DFT results

Hf2AlSi2 in P4/mbm, (100) surface, slab: large | r2SCAN | DFT-r2SCAN adsorption energy of atomic hydrogen: -0.43 eV
KBiSe2 in R-3m, rhombohedral | r2SCAN+rVV10 | bulk modulus B: 38 GPa
Sb3O2F5 in P2/c, monoclinic | HSE06+D3 | calculated direct band gap: 4.96 eV | calculated band-gap energy (incl. SOC): 4.92 eV | theoretical density: 4.94 g/cm3 | formation energy with respect to competing phases: -3 meV/atom
Cu2AlBS4 (103) in I-4, tetragonal | r2SCAN+rVV10 | surface formation energy: 0.85 J/m²
LaMn2GeN in Cmcm, orthorhombic | r2SCAN+rVV10 | cell volume per atom: 16.4 A^3/atom
Ti3Mo3B4 in Amm2, (001) surface | r2SCAN | surface formation energy: 3.37 J/m²
Sr3Al5 in P63/mmc, hexagonal | r2SCAN | ΔHf: -0.29 eV/atom
Ho5PdSb2 in Pnma | r2SCAN+rVV10 | theoretical density: 9.33 g/cm3 | formation energy with respect to competing phases: -1 meV/atom | total DOS at the Fermi energy: 0.55 per eV per atom
scheelite ZrGeO4 | DD-r2SCANH with spin-orbit coupling | calculated energy band gap: 6.68 eV
MnGaF5 in C2/c, monoclinic | r2SCAN | largest site-resolved magnetic moment: 4.16 Bohr magnetons | magnetisation μ0M: 0.00 T | min(E_non-FM) − EFM: -5 meV per magnetic atom
MgTa2N3 in P63/mcm, hexagonal, interstitial cobalt atom | a hydrogen-like model (on r2SCAN's band mass) (remark: a hydrogen-like estimate) | EA − EV: 0.00 eV | ionisation energy of the defect's deepest level with respect to the closer band edge: 0.00 eV
Y3RuO7 in C2221 | r2SCAN (on a learned potential's structures, which DFT didn't relax again where its forces were small, with any size correction from that potential's own relaxations) (remark: here with no correction for the supercell's size) | Em (O vacancy, 3D): 1.37 eV